First-principles data

| Compound | Symmetry | Case | Functional | Remark | Ti-rich equilibrium activation enthalpy of diffusion via V_Ti, with its most stable site as the zero of energy [eV] | Q (V_Ti mechanism, equilibrium, Si-rich, from the most stable site) [eV] |
|---|---|---|---|---|---|---|
| pentatitanium trisilicide | No. 193 | calcium impurity atoms dissolved, Δμi ≤ 0 and vacancy E_f ≥ 0 as the only bounds on the rich limits, no limits from other compounds | PBEsol on r2SCAN geometries | the same calculation in r2SCAN missed its lab check; this route is in doubt | 5.68 | 4.33 |